Computed values

crystal  space group  method  remark  highest Γ-point phonon frequency [cm⁻¹]
antimony monohydride (SbH)  Ama2, No. 40  r²SCAN+D3(BJ)  without LO-TO splitting  1884